Cr3Si-type Mo3Pt, Ir-on-Pt substitution, with 12.5% iridium
functional: HSE06
remark: doubtful
electronic density of states near the Fermi level (within about 0.4 eV): 0.831 states/eV per atom

rhombohedral BeZn4S3Te2 (R3m, rhombohedral), Ag-on-Zn substitution (site 3 of 4), with 6.25% silver
functional: r2SCANh
calculated E_LUMO − E_HOMO: 0.000 eV